Computed values

r2SCAN predicts that gallium-vacancy-assisted migration of gallium-site germanium in cubic gallium phosphide (path: the lowest for long-range travel, charge -2) (remark: not checked against measurements) has a migration energy Em at ΔV/V0 = -1.5% (hydrostatic) of 2.309 eV, a migration energy Em at ΔV/V0 = +1.5% (hydrostatic) of 2.303 eV, an Em at +2% biaxial (001) in-plane strain, most favourable orientation of 2.174 eV, an activation energy for migration in the most favorable orientation, uniaxially stressed along [110] to -1% strain of 2.244 eV and an activation energy for migration in the most favorable orientation, uniaxially stressed along [110] to +1% strain of 2.277 eV. r2SCAN predicts that cobalt interstitial migration in wurtzite aluminum nitride (path: the lowest for long-range travel within one plane, charge +1) (remark: the supercell may bias an open shell's anisotropy; not checked against measurements) has a migration energy Em at ΔV/V0 = -1.5% (hydrostatic) of 1.709 eV, a migration energy Em at ΔV/V0 = +1.5% (hydrostatic) of 1.449 eV, a hopping barrier for (001) biaxial strain of -2% of 1.530 eV, a hopping barrier for (001) biaxial strain of +2% of 1.555 eV, an activation energy for migration in the most favorable orientation, uniaxially stressed along [100] to -1% strain of 1.549 eV and an activation energy for migration in the most favorable orientation, uniaxially stressed along [100] to +1% strain of 1.567 eV. r2SCAN gives indium interstitial migration in beta-silicon carbide (path: the lowest for long-range travel, charge +3) (remark: not checked against measurements) a migration energy Em at ΔV/V0 = -1.5% (hydrostatic) of 3.647 eV, a migration energy Em at ΔV/V0 = +1.5% (hydrostatic) of 3.538 eV, an Em at +2% biaxial (001) in-plane strain, most favourable orientation of 3.292 eV, an activation energy for migration in the most favorable orientation, uniaxially stressed along [110] to -1% strain of 3.561 eV and an activation energy for migration in the most favorable orientation, uniaxially stressed along [110] to +1% strain of 3.438 eV. r2SCAN gives arsenic interstitial migration in baddeleyite (zirconium dioxide) (path: the lowest for long-range travel within one plane, charge -1) (remark: a rival form or path lies close; not checked against measurements) a migration energy Em at ΔV/V0 = -1.5% (hydrostatic) of 2.073 eV, a migration energy Em at ΔV/V0 = +1.5% (hydrostatic) of 1.450 eV, a hopping barrier for (001) biaxial strain of +2% of 1.702 eV, an activation energy for migration with uniaxial stress along [100] giving -1% strain of 1.901 eV and an activation energy for migration with uniaxial stress along [100] giving +1% strain of 1.660 eV. r2SCAN gives gallium-vacancy-assisted migration of gallium-site magnesium in β-gallium(III) oxide (path: the lowest for long-range travel along one line, charge -4) (remark: the pair may not be bound; a rival form or path lies close; not checked against measurements) a migration energy Em at ΔV/V0 = -1.5% (hydrostatic) of 1.948 eV, a migration energy Em at ΔV/V0 = +1.5% (hydrostatic) of 2.056 eV, a hopping barrier for (001) biaxial strain of +2% of 2.079 eV, an activation energy for migration with uniaxial stress along [100] giving -1% strain of 1.908 eV and an activation energy for migration with uniaxial stress along [100] giving +1% strain of 2.096 eV. r2SCAN predicts that aluminum-vacancy-assisted migration of aluminum-site gallium in α-aluminum oxide (R-3c) (path: the lowest for long-range travel, charge -3) (remark: a rival form or path lies close; not checked against measurements) has a migration energy Em at ΔV/V0 = -1.5% (hydrostatic) of 2.465 eV, a migration energy Em at ΔV/V0 = +1.5% (hydrostatic) of 2.210 eV, a hopping barrier for (001) biaxial strain of -2% of 2.337 eV, a hopping barrier for (001) biaxial strain of +2% of 2.239 eV, an activation energy for migration in the most favorable orientation, uniaxially stressed along [100] to -1% strain of 2.289 eV and an activation energy for migration in the most favorable orientation, uniaxially stressed along [100] to +1% strain of 2.292 eV. r2SCAN gives hydrogen interstitial migration in sphalerite (zinc sulphide) (path: the lowest for long-range travel, charge -1) (remark: not checked against measurements) a migration energy Em at ΔV/V0 = -1.5% (hydrostatic) of 1.095 eV, a migration energy Em at ΔV/V0 = +1.5% (hydrostatic) of 1.093 eV, an Em at -2% biaxial (001) in-plane strain, most favourable orientation of 1.001 eV, an Em at +2% biaxial (001) in-plane strain, most favourable orientation of 0.933 eV, an activation energy for migration in the most favorable orientation, uniaxially stressed along [110] to -1% strain of 1.081 eV and an activation energy for migration in the most favorable orientation, uniaxially stressed along [110] to +1% strain of 0.994 eV. PBEsol predicts that Al migration by the vacancy mechanism in Nb (Im-3m) (path: the lowest for long-range travel, on Nb's site, paired with a vacancy of Nb) (remark: this method makes the host too soft in shear; a rival form or path lies close; an unconfirmed saddle; this method missed its lab check) has a migration energy Em at ΔV/V0 = -1.5% (hydrostatic) of 0.640 eV, a migration energy Em at ΔV/V0 = +1.5% (hydrostatic) of 0.588 eV, an Em at -2% biaxial (110) in-plane strain, most favourable orientation of 0.581 eV, an Em at +2% biaxial (110) in-plane strain, most favourable orientation of 0.595 eV, an activation energy for migration in the most favorable orientation, uniaxially stressed along [100] to -1% strain of 0.629 eV and an activation energy for migration in the most favorable orientation, uniaxially stressed along [100] to +1% strain of 0.632 eV. r2SCAN predicts that H migration by the interstitial mechanism in C (Fd-3m) (path: the lowest for long-range travel, charge +1) (remark: this method missed its lab check) has a migration energy Em at ΔV/V0 = -1.5% (hydrostatic) of 0.158 eV, a migration energy Em at ΔV/V0 = +1.5% (hydrostatic) of 0.252 eV, an Em at -2% biaxial (001) in-plane strain, most favourable orientation of 0.106 eV, an Em at +2% biaxial (001) in-plane strain, most favourable orientation of 0.329 eV, an activation energy for migration in the most favorable orientation, uniaxially stressed along [110] to -1% strain of 0.217 eV and an activation energy for migration in the most favorable orientation, uniaxially stressed along [110] to +1% strain of 0.277 eV. r2SCAN gives boron-vacancy-assisted migration of boron-site gallium in c-boron nitride (path: the lowest for long-range travel, charge -3) (remark: a rival form or path lies close; not checked against measurements) a migration energy Em at ΔV/V0 = -1.5% (hydrostatic) of 3.312 eV, a migration energy Em at ΔV/V0 = +1.5% (hydrostatic) of 3.290 eV, an Em at -2% biaxial (001) in-plane strain, most favourable orientation of 3.095 eV, an Em at +2% biaxial (001) in-plane strain, most favourable orientation of 3.086 eV, an activation energy for migration in the most favorable orientation, uniaxially stressed along [110] to -1% strain of 3.287 eV and an activation energy for migration in the most favorable orientation, uniaxially stressed along [110] to +1% strain of 3.263 eV. r2SCAN gives Ti migration by the interstitial mechanism in HfO2 (Pca21) (path: the lowest for long-range travel along one line, charge +2) (remark: depends on the cell's size; a change of spin could lower the barrier; the supercell may bias an open shell's anisotropy; not checked against measurements) a migration energy Em at ΔV/V0 = -1.5% (hydrostatic) of 2.790 eV, a migration energy Em at ΔV/V0 = +1.5% (hydrostatic) of 2.868 eV, a hopping barrier for (001) biaxial strain of -2% of 2.858 eV, a hopping barrier for (001) biaxial strain of +2% of 2.826 eV, an activation energy for migration with uniaxial stress along [100] giving -1% strain of 2.844 eV and an activation energy for migration with uniaxial stress along [100] giving +1% strain of 2.823 eV. r2SCAN gives gallium-vacancy-assisted migration of gallium-site lanthanum in α-gallium nitride (path: the lowest for long-range travel within one plane, charge -3) (remark: a rival form or path lies close; not checked against measurements) a migration energy Em at ΔV/V0 = -1.5% (hydrostatic) of 2.773 eV, a migration energy Em at ΔV/V0 = +1.5% (hydrostatic) of 2.678 eV, a hopping barrier for (001) biaxial strain of +2% of 2.476 eV, an activation energy for migration in the most favorable orientation, uniaxially stressed along [100] to -1% strain of 2.872 eV and an activation energy for migration in the most favorable orientation, uniaxially stressed along [100] to +1% strain of 2.739 eV. r2SCAN predicts that boron interstitial migration in rhombohedral perovskite LAO (path: the lowest for long-range travel within one plane, charge +3) (remark: rough, as the host's stress is far from linear; a rival form or path lies close; depends on the cell's size; not checked against measurements) has a migration energy Em at ΔV/V0 = -1.5% (hydrostatic) of 1.805 eV, a migration energy Em at ΔV/V0 = +1.5% (hydrostatic) of 1.659 eV, a hopping barrier for (001) biaxial strain of +2% of 2.052 eV and an activation energy for migration in the most favorable orientation, uniaxially stressed along [100] to -1% strain of 1.772 eV. r2SCAN predicts that titanium interstitial migration in diamond-cubic germanium (Fd-3m) (path: the lowest for long-range travel, charge +1) (remark: this method missed its lab check) has a migration energy Em at ΔV/V0 = -1.5% (hydrostatic) of 1.287 eV, a migration energy Em at ΔV/V0 = +1.5% (hydrostatic) of 1.139 eV, an Em at -2% biaxial (001) in-plane strain, most favourable orientation of 1.318 eV, an Em at +2% biaxial (001) in-plane strain, most favourable orientation of 1.053 eV, an activation energy for migration in the most favorable orientation, uniaxially stressed along [110] to -1% strain of 1.216 eV and an activation energy for migration in the most favorable orientation, uniaxially stressed along [110] to +1% strain of 1.159 eV. PBEsol gives oxygen interstitial migration in osbornite (titanium nitride) (path: the lowest for long-range travel) (remark: not checked against measurements) a migration energy Em at ΔV/V0 = -1.5% (hydrostatic) of 1.159 eV, a migration energy Em at ΔV/V0 = +1.5% (hydrostatic) of 1.125 eV, a hopping barrier for (001) biaxial strain of -2% of 1.107 eV, a hopping barrier for (001) biaxial strain of +2% of 1.035 eV, an activation energy for migration with uniaxial stress along [100] giving -1% strain of 1.128 eV and an activation energy for migration with uniaxial stress along [100] giving +1% strain of 1.119 eV. r2SCAN predicts that lithium interstitial migration in cubic scandia (Ia-3) (path: the lowest for long-range travel, charge +1) (remark: a rival form or path lies close; not checked against measurements) has a migration energy Em at ΔV/V0 = -1.5% (hydrostatic) of 0.536 eV, a migration energy Em at ΔV/V0 = +1.5% (hydrostatic) of 0.532 eV, an Em at -2% biaxial (001) in-plane strain, most favourable orientation of 0.523 eV, an Em at +2% biaxial (001) in-plane strain, most favourable orientation of 0.518 eV, an activation energy for migration in the most favorable orientation, uniaxially stressed along [110] to -1% strain of 0.510 eV and an activation energy for migration in the most favorable orientation, uniaxially stressed along [110] to +1% strain of 0.519 eV.